{"compound": "amorphous In-Ga-O with In:Ga = 1:2", "system": "Ga atom (neighbours O at 1.79, 1.86, 1.86 and 1.89 Å; nearest metal Ga at 3.10 Å; 3.91 Å from the defect) at an O vacancy (charge +1; the missing O was bonded to 3 Ga; nearest metals Ga at 1.6 Å, Ga at 1.9 Å, Ga at 2.2 Å, In at 3.2 Å and Ga at 3.7 Å)", "method": "HSE06 on r2SCAN geometries", "remark": "not checked against measurements; a learned potential made the glass; this method's Ga and In couplings were 30 to 70% too small in two measured radicals; the isotropic part lacks core polarization; this form is never the stable one in HSE06", "Ga-69 isotropic HFCC [MHz]": 72.1, "smallest-magnitude principal value of the ⁶⁹Ga hyperfine tensor [MHz]": 69.1, "principal ⁶⁹Ga hyperfine coupling constant of intermediate magnitude [MHz]": 69.3, "largest-magnitude principal value of the ⁶⁹Ga hyperfine tensor [MHz]": 78.0}
{"compound": "non-crystalline Ga2O3", "system": "Ga atom (neighbours O at 1.91, 1.91, 1.93, 1.94 and 2.21 Å; nearest metal Ga at 2.96 Å; 3.76 Å from the defect) at an O vacancy (charge +1; the missing O was bonded to 3 Ga; nearest metals Ga at 1.6 Å, Ga at 1.9 Å, Ga at 2.3 Å, Ga at 3.0 Å and Ga at 3.7 Å)", "method": "DFT-r2SCAN", "remark": "not checked against measurements; a learned potential made the glass; this method's Ga and In couplings were 30 to 70% too small in two measured radicals; the isotropic part lacks core polarization; this form is never the stable one in HSE06", "Ga-69 isotropic HFCC [MHz]": 66.0, "smallest-magnitude principal value of the ⁶⁹Ga hyperfine tensor [MHz]": 63.2, "principal ⁶⁹Ga hyperfine coupling constant of intermediate magnitude [MHz]": 63.4, "largest-magnitude principal value of the ⁶⁹Ga hyperfine tensor [MHz]": 71.4}
{"compound": "amorphous In-Ga-O with In:Ga = 1:5", "system": "Ga atom (neighbours O at 1.81, 1.85 and 1.88 Å; nearest metal Ga at 2.99 Å; 1.68 Å from the defect) with the most spin in its sphere at an O vacancy (charge +1; the missing O was bonded to 1 In and 2 Ga; nearest metals Ga at 1.6 Å, Ga at 1.7 Å, In at 2.6 Å, Ga at 3.3 Å and In at 3.7 Å)", "method": "DFT-r2SCAN", "remark": "not checked against measurements; a learned potential made the glass; this method's Ga and In couplings were 30 to 70% too small in two measured radicals; the isotropic part lacks core polarization; this form is never the stable one in HSE06", "Ga-69 isotropic HFCC [MHz]": 1850, "smallest-magnitude principal value of the ⁶⁹Ga hyperfine tensor [MHz]": 1780, "principal ⁶⁹Ga hyperfine coupling constant of intermediate magnitude [MHz]": 1781, "largest-magnitude principal value of the ⁶⁹Ga hyperfine tensor [MHz]": 1989}
{"compound": "amorphous Ga-Zn-O with Ga:Zn = 1:5", "system": "Ga atom (neighbours O at 1.80, 1.81 and 1.87 Å; nearest metal Ga at 2.67 Å; 1.4 Å from the defect) at an O vacancy (charge +1; the missing O was bonded to 2 Ga and 1 Zn; nearest metals Ga at 1.4 Å, Ga at 1.7 Å, Zn at 2.6 Å, Zn at 3.1 Å and Zn at 3.2 Å)", "method": "HSE06 on r2SCAN geometries", "remark": "not checked against measurements; a learned potential made the glass; the structure isn't a minimum in HSE06; this method's Ga and In couplings were 30 to 70% too small in two measured radicals; the isotropic part lacks core polarization; this form is never the stable one in HSE06", "Ga-69 isotropic HFCC [MHz]": 657, "smallest-magnitude principal value of the ⁶⁹Ga hyperfine tensor [MHz]": 593, "principal ⁶⁹Ga hyperfine coupling constant of intermediate magnitude [MHz]": 597, "largest-magnitude principal value of the ⁶⁹Ga hyperfine tensor [MHz]": 780}
{"compound": "amorphous Ga-Zn-O with Ga:Zn = 5:1", "system": "Ga atom (neighbours O at 1.78, 1.85, 1.85 and 1.88 Å; nearest metal Zn at 2.99 Å; 3.89 Å from the defect) at an O vacancy (charge +1; the missing O was bonded to 3 Ga; nearest metals Ga at 1.6 Å, Ga at 2.0 Å, Ga at 2.1 Å, Zn at 3.1 Å and Ga at 3.1 Å)", "method": "HSE06 on r2SCAN geometries", "remark": "not checked against measurements; a learned potential made the glass; this method's Ga and In couplings were 30 to 70% too small in two measured radicals; the isotropic part lacks core polarization; this form is never the stable one in HSE06", "Ga-69 isotropic HFCC [MHz]": 43.6, "smallest-magnitude principal value of the ⁶⁹Ga hyperfine tensor [MHz]": 42.0, "principal ⁶⁹Ga hyperfine coupling constant of intermediate magnitude [MHz]": 42.6, "largest-magnitude principal value of the ⁶⁹Ga hyperfine tensor [MHz]": 46.3}
{"compound": "amorphous Ga-Zn oxide (Ga:Zn = 1:1)", "system": "Ga atom (neighbours O at 1.84, 1.90 and 1.91 Å; nearest metal Zn at 2.74 Å; 1.82 Å from the defect) with the most spin in its sphere at an O vacancy (charge +1; the missing O was bonded to 2 Ga and 1 Zn; nearest metals Zn at 1.5 Å, Ga at 1.8 Å, Ga at 3.0 Å, Ga at 3.1 Å and Ga at 3.3 Å)", "method": "HSE06 on r2SCAN geometries", "remark": "not checked against measurements; a learned potential made the glass; this method's Ga and In couplings were 30 to 70% too small in two measured radicals; the isotropic part lacks core polarization; this form is never the stable one in HSE06", "Ga-69 isotropic HFCC [MHz]": 2324, "smallest-magnitude principal value of the ⁶⁹Ga hyperfine tensor [MHz]": 2257, "principal ⁶⁹Ga hyperfine coupling constant of intermediate magnitude [MHz]": 2259, "largest-magnitude principal value of the ⁶⁹Ga hyperfine tensor [MHz]": 2457}
{"compound": "amorphous In-Ga-Zn oxide (In:Ga:Zn = 2:3:1)", "system": "Ga atom (neighbours O at 1.89, 1.89, 1.93, 2.00 and 2.11 Å; nearest metal Ga at 2.99 Å; 2.66 Å from the defect) at interstitial H (charge 0; as H on metal; nearest metals Zn at 1.8 Å, Ga at 2.6 Å, Ga at 2.7 Å, Ga at 2.9 Å and Zn at 3.1 Å)", "method": "HSE06 on r2SCAN geometries", "remark": "a learned potential made the glass; this method's Ga and In couplings were 30 to 70% too small in two measured radicals; the isotropic part lacks core polarization; this form is never the stable one in HSE06", "Ga-69 isotropic HFCC [MHz]": -26.7, "smallest-magnitude principal value of the ⁶⁹Ga hyperfine tensor [MHz]": -26.0, "principal ⁶⁹Ga hyperfine coupling constant of intermediate magnitude [MHz]": -26.8, "largest-magnitude principal value of the ⁶⁹Ga hyperfine tensor [MHz]": -27.2}
{"compound": "amorphous In-Ga-Zn oxide (In:Ga:Zn = 1:4:1)", "system": "Ga atom (neighbours O at 1.82, 1.87 and 1.89 Å; nearest metal Ga at 2.97 Å; 1.66 Å from the defect) with the most spin in its sphere at an O vacancy (charge +1; the missing O was bonded to 3 Ga and 1 Zn; nearest metals Ga at 1.7 Å, Ga at 2.0 Å, Ga at 2.4 Å, Zn at 2.6 Å and Ga at 3.6 Å)", "method": "HSE06 on r2SCAN geometries", "remark": "not checked against measurements; a learned potential made the glass; this method's Ga and In couplings were 30 to 70% too small in two measured radicals; the isotropic part lacks core polarization; this form is never the stable one in HSE06", "Ga-69 isotropic HFCC [MHz]": 1797, "smallest-magnitude principal value of the ⁶⁹Ga hyperfine tensor [MHz]": 1725, "principal ⁶⁹Ga hyperfine coupling constant of intermediate magnitude [MHz]": 1731, "largest-magnitude principal value of the ⁶⁹Ga hyperfine tensor [MHz]": 1934}
{"compound": "amorphous Ga-Zn-O with Ga:Zn = 2:1", "system": "Ga atom (neighbours O at 1.87, 1.91, 1.95 and 2.01 Å; nearest metal Ga at 2.81 Å; 1.75 Å from the defect) with the most spin in its sphere at an O vacancy (charge +1; the missing O was bonded to 3 Ga; nearest metals Ga at 1.8 Å, Ga at 1.9 Å, Ga at 2.7 Å, Ga at 3.4 Å and Zn at 3.4 Å)", "method": "HSE06 on r2SCAN geometries", "remark": "not checked against measurements; a learned potential made the glass; this method's Ga and In couplings were 30 to 70% too small in two measured radicals; the isotropic part lacks core polarization; this form is never the stable one in HSE06", "Ga-69 isotropic HFCC [MHz]": 1376, "smallest-magnitude principal value of the ⁶⁹Ga hyperfine tensor [MHz]": 1332, "principal ⁶⁹Ga hyperfine coupling constant of intermediate magnitude [MHz]": 1334, "largest-magnitude principal value of the ⁶⁹Ga hyperfine tensor [MHz]": 1463}
{"compound": "a-InGaZnO4 cooled at a rate of 270 × 10¹² K/s", "system": "Ga atom (neighbours O at 1.82, 1.83, 1.83 and 1.90 Å; nearest metal Zn at 2.97 Å; 4.44 Å from the defect) at an O vacancy (charge +1; the missing O was bonded to 1 In and 3 Zn; nearest metals In at 1.6 Å, Zn at 1.9 Å, Zn at 2.3 Å, Zn at 2.4 Å and Ga at 3.6 Å)", "method": "LAK on r2SCAN geometries", "remark": "not checked against measurements; a learned potential made the glass; the isotropic part lacks core polarization; this form is never the stable one in HSE06", "Ga-69 isotropic HFCC [MHz]": 64.6, "smallest-magnitude principal value of the ⁶⁹Ga hyperfine tensor [MHz]": 59.6, "principal ⁶⁹Ga hyperfine coupling constant of intermediate magnitude [MHz]": 59.8, "largest-magnitude principal value of the ⁶⁹Ga hyperfine tensor [MHz]": 74.5}
{"compound": "a-In–Ga–Zn–O with cation ratio In:Ga:Zn = 1:3:2", "system": "Ga atom (neighbours O at 1.81, 1.84, 1.85 and 1.90 Å; nearest metal Ga at 2.81 Å; 4.28 Å from the defect) at interstitial H (charge 0; as H on metal; nearest metals Zn at 1.7 Å, Ga at 2.8 Å, Ga at 2.8 Å, Zn at 3.0 Å and Zn at 3.1 Å)", "method": "LAK on r2SCAN geometries", "remark": "a learned potential made the glass; the structure isn't a minimum in HSE06; the isotropic part lacks core polarization; this form is never the stable one in HSE06", "Ga-69 isotropic HFCC [MHz]": 30.8, "smallest-magnitude principal value of the ⁶⁹Ga hyperfine tensor [MHz]": 27.6, "principal ⁶⁹Ga hyperfine coupling constant of intermediate magnitude [MHz]": 28.1, "largest-magnitude principal value of the ⁶⁹Ga hyperfine tensor [MHz]": 36.6}
{"compound": "a-In–Ga–Zn–O with cation ratio In:Ga:Zn = 1:3:6", "system": "Ga atom (neighbours O at 1.81, 1.81 and 1.89 Å; nearest metal Zn at 2.68 Å; 1.83 Å from the defect) with the most spin in its sphere at an O vacancy (charge +1; the missing O was bonded to 2 Ga and 2 Zn; nearest metals Ga at 1.8 Å, Zn at 2.2 Å, Zn at 2.4 Å, Ga at 3.0 Å and Zn at 3.1 Å)", "method": "LAK on r2SCAN geometries", "remark": "not checked against measurements; a learned potential made the glass; it may ionize in a larger cell; the isotropic part lacks core polarization; this form is never the stable one in HSE06", "Ga-69 isotropic HFCC [MHz]": 1792, "smallest-magnitude principal value of the ⁶⁹Ga hyperfine tensor [MHz]": 1721, "principal ⁶⁹Ga hyperfine coupling constant of intermediate magnitude [MHz]": 1724, "largest-magnitude principal value of the ⁶⁹Ga hyperfine tensor [MHz]": 1931}
{"compound": "amorphous In-Ga-O with In:Ga = 1:1", "system": "Ga atom (neighbours O at 1.79, 1.85 and 1.86 Å; nearest metal In at 2.93 Å; 1.66 Å from the defect) with the most spin in its sphere at an O vacancy (charge +1; the missing O was bonded to 2 In and 1 Ga; nearest metals Ga at 1.7 Å, In at 1.9 Å, In at 2.7 Å, Ga at 3.1 Å and Ga at 3.3 Å)", "method": "HSE06 on r2SCAN geometries", "remark": "not checked against measurements; a learned potential made the glass; this method's Ga and In couplings were 30 to 70% too small in two measured radicals; the isotropic part lacks core polarization; this form is never the stable one in HSE06", "Ga-69 isotropic HFCC [MHz]": 1179, "smallest-magnitude principal value of the ⁶⁹Ga hyperfine tensor [MHz]": 1116, "principal ⁶⁹Ga hyperfine coupling constant of intermediate magnitude [MHz]": 1119, "largest-magnitude principal value of the ⁶⁹Ga hyperfine tensor [MHz]": 1302}
{"compound": "a-In–Ga–Zn–O with cation ratio In:Ga:Zn = 1:2:1", "system": "Ga atom (neighbours O at 1.94, 1.94, 2.00 and 2.09 Å; nearest metal Zn at 2.90 Å; 1.97 Å from the defect) with the most spin in its sphere at an O vacancy holding two H (charge +1; as H2; the missing O was bonded to 1 In, 1 Ga and 1 Zn; nearest metals Ga at 2.0 Å, Zn at 2.0 Å, In at 2.9 Å, Ga at 3.1 Å and Ga at 3.2 Å)", "method": "HSE06 on r2SCAN geometries", "remark": "not checked against measurements; a learned potential made the glass; this method's Ga and In couplings were 30 to 70% too small in two measured radicals; the isotropic part lacks core polarization; this form is never the stable one in HSE06", "Ga-69 isotropic HFCC [MHz]": 2105, "smallest-magnitude principal value of the ⁶⁹Ga hyperfine tensor [MHz]": 2033, "principal ⁶⁹Ga hyperfine coupling constant of intermediate magnitude [MHz]": 2034, "largest-magnitude principal value of the ⁶⁹Ga hyperfine tensor [MHz]": 2247}
{"compound": "amorphous Ga-Zn-O with Ga:Zn = 1:2", "system": "Ga atom (neighbours O at 1.79, 1.82 and 1.86 Å; nearest metal Zn at 3.16 Å; 1.85 Å from the defect) with the most spin in its sphere at an O vacancy (charge +1; the missing O was bonded to 1 Ga and 2 Zn; nearest metals Ga at 1.9 Å, Zn at 2.2 Å, Zn at 2.3 Å, Zn at 3.3 Å and Zn at 3.4 Å)", "method": "HSE06 on r2SCAN geometries", "remark": "not checked against measurements; a learned potential made the glass; this method's Ga and In couplings were 30 to 70% too small in two measured radicals; the isotropic part lacks core polarization; this form is never the stable one in HSE06", "Ga-69 isotropic HFCC [MHz]": 1414, "smallest-magnitude principal value of the ⁶⁹Ga hyperfine tensor [MHz]": 1350, "principal ⁶⁹Ga hyperfine coupling constant of intermediate magnitude [MHz]": 1352, "largest-magnitude principal value of the ⁶⁹Ga hyperfine tensor [MHz]": 1541}